First-principles data

HSE06 run on cubic TiS2, substitutional Si on the Ti site, on 1 of 16 sublattice sites finished: calculated max. energy gap near EF = 0.343 eV, calculated E_LUMO − E_HOMO = 0.343 eV; vs measured: undoped TiS2 (P-3m1): band gap 0.2 eV (approximate, degenerate semiconductor)
HSE12s run on tetragonal Tl2SeI4 (I4/mmm), neutral vacancy on the Tl sublattice, periodic cell with 28 atoms finished: calculated max. energy gap near EF = 1.859 eV, total spin moment ms of the cell = 1 μ_B, maximum site-projected spin moment = 0.067 μ_B
PBEsol run on monoclinic Sn3AuSb (001) surface (P21/c), 11.9 Å thick (remark: doubtful) finished: N(E) within ~0.2 eV of EF = 0.442 states/eV per atom
TM run on monoclinic Sn3Ge7Si2 (C2) finished: N(E) within ~0.4 eV of EF = 0.075 states/eV per atom
PBEsol run on tetragonal W11NbTa4 (P-4m2), neutral vacancy on the W sublattice (site 3 of 7), pure-element reservoirs, 32-atom supercell finished: ΔEf = 4.9 eV
r²SCAN run on orthorhombic TiNi (Pnma), substitutional Nb on the Ti site, on 1 of 16 sublattice sites finished: energy of substitution = 0.6 eV
HSE06 run on tetragonal Al5Ni4Co3Ti2 (P4mm) finished: N(E) within ~0.4 eV of EF = 0.379 states/eV per atom
PBEsol run on hexagonal Co4UB (P6/mmm), substitutional Lu on the U site (18-fold site), on 1 of 6 sublattice sites (remark: doubtful) finished: a-axis lattice constant = 4.795 Å, lattice constant c = 6.851 Å, doped-site bond distance d_avg, averaged over the 18 nearest neighbours = 2.802 Å, per-atom volume change ΔV/V0 = -0.168 %
MS-PBEl run on cubic UK2Br6 (Fm-3m) (remark: doubtful: it includes the strain energy of another functional's geometry) finished: formation enthalpy = -1.5 eV per atom
WC run on RbTlBr3 (R-3), Ba substituting for Rb, 1 in 6 (remark: doubtful) finished: total spin moment ms of the cell = 0.394 μ_B, maximum site-projected spin moment = 0.065 μ_B
r²SCAN run on stannite HgCu2SiTe4 (I-42m) finished: volume = 28 Å³ per atom
PET-OMat-S (machine-learned potential) run on monoclinic Mo2V5 (C2/m) finished: formation enthalpy = -0.1 eV per atom
r²SCAN run on monoclinic PdPt2Fe3 (001) surface (P2/m), 13.0 Å thick (remark: doubtful: it includes the strain energy of another functional's geometry) finished: specific surface energy = 1.8 J/m^2
HSE06 run on monoclinic AgCuPd3Sb (Pm) finished: N(E) within ~0.4 eV of EF = 0.296 states/eV per atom
LDA run on tetragonal Mo2MgSi2 (P4/mbm), neutral Mg antisite on the Mo site, periodic cell with 30 atoms finished: N(E) within ~0.4 eV of EF = 0.295 states/eV per atom
r²SCAN run on monoclinic Ru3FeSc2C2P2 (Cm) finished: formation enthalpy = -0.7 eV per atom
vdW-DF3-opt2 run on trigonal Al3Au2IrHf3 (P31m), neutral Hf antisite on the Au site, pure-element reservoirs, 27-atom supercell (remark: doubtful: it includes the strain energy of another functional's geometry) finished: ΔEf = 3.3 eV
PBEsol+SOC run on trigonal AlCu6Y2 (P-3m1) finished: N(E) within ~0.4 eV of EF = 0.508 states/eV per atom
HSE12 run on monoclinic Al4Ga3BN8 (Cm), substitutional Sn on the Ga site (site 2 of 2), on 1 of 12 sublattice sites finished: calculated max. energy gap near EF = 2.849 eV, calculated E_LUMO − E_HOMO = 1.165 eV, total spin moment ms of the cell = 1 μ_B, maximum site-projected spin moment = 0.112 μ_B
HSE06 run on monoclinic In6As5Sb (C2), substitutional Hg on the In site (next to 4 As), on 1 of 24 sublattice sites (remark: doubtful: it includes the strain energy of another functional's geometry) finished: energy of substitution = 1.5 eV
r2SCAN+SOC run on tetragonal Ni2IrGe (P4/mmm) finished: N(E) within ~0.4 eV of EF = 0.775 states/eV per atom
BLYP run on rhombohedral Sn4ZnCo2 (10-11) surface (R-3m), 3.6 Å thick (remark: doubtful) finished: N(E) within ~0.2 eV of EF = 0.843 states/eV per atom
r2SCANh run on rhombohedral CrCdF6 (R-3), neutral H in an interstitial position, periodic cell with 32 atoms finished: calculated max. energy gap near EF = 1.397 eV, calculated E_LUMO − E_HOMO = 0.261 eV, total spin moment ms of the cell = 9 μ_B, maximum site-projected spin moment = 2.156 μ_B
HSE06+D3(BJ) run on monoclinic ZrS3 (P21/m), substitutional Mg on the Zr site, on 1 of 8 sublattice sites (remark: doubtful: the cell isn't fully relaxed) finished: energy of substitution = 4.6 eV
PBEsol run on stannite ZnCu2GeTe4, substitutional Co on the Ge site, on 1 of 4 sublattice sites (remark: doubtful) finished: energy of substitution = 0.8 eV
PET-MAD-S 1.6 (machine-learned potential) run on tetragonal Zr2Ge (I4/mcm) finished: C44 = 77.96 GPa, Voigt-Reuss-Hill Poisson ratio ν_VRH = 0.255, longitudinal sound velocity vl (polycrystalline) = 5.364 km s⁻¹, S-wave velocity of the polycrystalline material = 3.076 km s⁻¹, Debye temperature from elastic constants = 373.6 K
PBEsol run on monoclinic TlNaS3 (Cm), substitutional As on the S site (next to 2 S), on 1 of 18 sublattice sites finished: energy of substitution = 0.3 eV
r²SCAN run on PtAl4Ga (P4/mmm) finished: volume = 18 Å³ per atom
r2SCAN+D3(BJ)-ATM run on TiZrI4, neutral vacancy on the I sublattice (site 2 of 4) in a sheet, periodic cell with 36 atoms finished: electron affinity = 3.7 eV
r²SCAN run on tetragonal Pd2TiSc (110) surface (P4/mmm), 6.7 Å thick finished: work function = 3.8 eV
PBEsol run on cubic FeCo2Ge (Pm-3m) finished: N(E) within ~0.4 eV of EF = 0.921 states/eV per atom, maximum site-projected spin moment = 2.812 μ_B
HSE12s run on cubic perovskite FeSrO3 (Pm-3m) finished: N(E) within ~0.4 eV of EF = 0.085 states/eV per atom, spin polarization around the Fermi energy = 98.42 %, maximum site-projected spin moment = 3.878 μ_B; vs measured: ordered moment 2.7 μB (perovskite, for Fe, 77 K, helical spin structure)